Computed values

PBEsol on HSE06 geometries predicts that a P-vacancy complex (V_Ge–P_Ge) in germanium (Ge) (at the measured lattice, charge -2, spin 1/2, about Cs symmetry, nucleus: Ge with 3 Ge at 2.48 to 2.53 Å, with the most spin, mean of 2 alike) (remark: probably depends on the cell's size; sensitive to the k-mesh; the isotropic part lacks core polarization) has an isotropic hyperfine coupling A_iso of the ⁷³Ge nucleus of -124 MHz and a ⁷³Ge axial hyperfine parameter b (defined by A∥ = a + 2b) of -4.08 MHz.